DFT results

Compound & Symmetry & Case & Method & Remark & Adsorption energy of H less that of S by RPBE [eV] \\
\hline
hexagonal MgPt2Ge & P63/mmc, No. 194 & slab: large & RPBE & +1.13 eV on another face & 0.87 \\